First-principles data

Compound & System & Method & Remark & ΔE_seg of the lowest-energy segregation site vs. the most stable bulk Ir site (negative = favourable) [eV] \\
\hline
tin-containing Σ = 5 (001) twist boundary in face-centred cubic Ir & boundary loaded with 1.35 solute atoms per nm² & r2SCAN meta-GGA & this method missed its lab check & -0.86 \\